First-principles data

Crystal & Space group & Method & Result & measured \\
\hline
ordered W$_{0.5}$Mo$_{0.5}$O$_3$ & P2$_1$/c & r2SCAN shifted to the HSE06 gap & index of refraction at 26° to the a-axis for a wavelength of 589 nm 3.51; index of refraction at 589 nm for light polarized 61° from the c-axis 3.52; index of refraction for b-polarized light (589 nm) 3.56 & - \\
C$_4$HN$_7$O$_3$ & P2$_1$/c & r2SCAN+rVV10 shifted to the HSE06 gap & n(589 nm) nearly ⊥ ab 1.70; index of refraction for b-polarized light (589 nm) 1.91; index of refraction at 3° to the a-axis for a wavelength of 589 nm 2.26 & - \\
SrInPaO$_5$ & C2/c & r2SCAN shifted to the HSE06 gap & index of refraction at 589 nm for light polarized 5° from the c-axis 1.91; refractive index at 589 nm nearly parallel to a* 1.92; index of refraction for b-polarized light (589 nm) 1.93 & - \\
Ca$_2$TaWN$_5$ & Cmc2$_1$ & r2SCAN shifted to the HSE06 gap & n (E ∥ a, λ = 589 nm) 2.97; index of refraction for b-polarized light (589 nm) 2.90; refractive index n$_c$ at 589 nm 2.60 & - \\
Sr$_6$CdSn(BO$_3$)$_6$ & R-3 & r2SCAN shifted to the HSE06 gap & index of refraction at 589 nm for light polarized perpendicular to the c-axis 1.74; refractive index n$_c$ at 589 nm 1.75 & - \\
Tc$_2$Br$_3$F$_3$ & P2/c & r2SCAN+rVV10 shifted to the HSE06 gap & refractive index at 589 nm nearly parallel to a* 2.25; index of refraction for b-polarized light (589 nm) 2.48; index of refraction at 589 nm for light polarized 3° from the c-axis 2.62 & - \\
švenekite (CaH$_4$As$_2$O$_8$) & - & r2SCAN shifted to the HSE06 gap & index of refraction at 589 nm along a principal axis tilted 38° from b 1.64; index of refraction at 22° to the a-axis for a wavelength of 589 nm 1.68; index of refraction at 589 nm for light polarized 52° from the c-axis 1.69 & - \\
CrO2Cl2 & P21 & r2SCAN+rVV10 shifted to the HSE06 gap & index of refraction for b-polarized light (589 nm) 2.14; index of refraction at 29° to the a-axis for a wavelength of 589 nm 2.15; index of refraction at 589 nm for light polarized 12° from the c-axis 2.21 & - \\
Fr$_3$Ag$_3$As$_2$ & R-3m & r2SCAN+rVV10 shifted to the HSE06 gap & index of refraction at 589 nm for light polarized perpendicular to the c-axis 3.31; refractive index n$_c$ at 589 nm 3.21 & - \\
ilmenite-type TlSbO$_3$ & - & r2SCAN+rVV10 shifted to the HSE06 gap & index of refraction at 589 nm for light polarized perpendicular to the c-axis 2.17; refractive index n$_c$ at 589 nm 2.12 & - \\
LiRhZrO$_4$ & Imma & r2SCAN shifted to the HSE06 gap & n (E ∥ a, λ = 589 nm) 2.28; index of refraction for b-polarized light (589 nm) 2.20; refractive index n$_c$ at 589 nm 2.18 & - \\
YCrO$_3$ & R-3c & r2SCAN+U shifted to the HSE06 gap & index of refraction at 589 nm for light polarized perpendicular to the c-axis 2.18; refractive index n$_c$ at 589 nm 2.10 & - \\
CsTl3(SeO3)2 & P-3 & r2SCAN shifted to the HSE06 gap+SOC & index of refraction at 589 nm for light polarized perpendicular to the c-axis 2.12; refractive index n$_c$ at 589 nm 2.06 & - \\
ZrF$_4$ & P2$_1$/c & r2SCAN shifted to the HSE06 gap & index of refraction for b-polarized light (589 nm) 1.61; index of refraction at 15° to the a-axis for a wavelength of 589 nm 1.62; index of refraction at 589 nm for light polarized 31° from the c-axis 1.63 & ZrF4 (monoclinic, C2/c): refractive index 1.59 (at 589 nm) \\
C$_6$H$_{11}$O$_5$N & P1 & r2SCAN+rVV10 shifted to the HSE06 gap & index of refraction at 589 nm for light polarized 27° from the c-axis 1.56; index of refraction at 12° to the a-axis for a wavelength of 589 nm 1.61; index of refraction at 589 nm along a principal axis tilted 34° from b 1.64 & - \\
FeCr2O4 & Cmcm & r2SCAN+U shifted to the HSE06 gap & n (E ∥ a, λ = 589 nm) 2.39; index of refraction for b-polarized light (589 nm) 2.43; refractive index n$_c$ at 589 nm 2.35 & FeCr2O4 (chromite, Fd-3m): refractive index 2.16 (at 589 nm), refractive index 2.16 (at 589 nm, cubic) \\
BaReO$_4$Cl & Pmn2$_1$ & r2SCAN shifted to the HSE06 gap & n (E ∥ a, λ = 589 nm) 1.95; index of refraction for b-polarized light (589 nm) 1.96; refractive index n$_c$ at 589 nm 1.94 & - \\
LiFeI$_4$ & P-42c & r2SCAN+U+rVV10 shifted to the HSE06 gap & index of refraction at 589 nm for light polarized perpendicular to the c-axis 2.45; refractive index n$_c$ at 589 nm 2.47 & - \\
CaNi$_2$O$_4$ & I4$_1$/amd & r2SCAN+U shifted to the HSE06 gap & index of refraction at 589 nm for light polarized perpendicular to the c-axis 2.70; refractive index n$_c$ at 589 nm 2.42 & - \\
Na3WF8 & C2/c & r2SCAN+U shifted to the HSE06 gap & index of refraction for b-polarized light (589 nm) 1.52; index of refraction at 57° to the a-axis for a wavelength of 589 nm 1.54; index of refraction at 589 nm for light polarized 26° from the c-axis 1.55 & - \\
GdHIF & R-3m & r2SCAN+rVV10 shifted to the HSE06 gap & index of refraction at 589 nm for light polarized perpendicular to the c-axis 2.13; refractive index n$_c$ at 589 nm 2.09 & - \\
Li2TaO3 & Fddd & r2SCAN shifted to the HSE06 gap & n (E ∥ a, λ = 589 nm) 2.23; index of refraction for b-polarized light (589 nm) 2.75; refractive index n$_c$ at 589 nm 2.97 & - \\
Mn(BH$_4$)$_2$ & I4$_1$/acd & r2SCAN shifted to the HSE06 gap & index of refraction at 589 nm for light polarized perpendicular to the c-axis 1.72; refractive index n$_c$ at 589 nm 1.75 & - \\
Mg$_2$CoBr$_6$ & P-31m & r2SCAN+U+rVV10 shifted to the HSE06 gap & index of refraction at 589 nm for light polarized perpendicular to the c-axis 1.93; refractive index n$_c$ at 589 nm 1.90 & - \\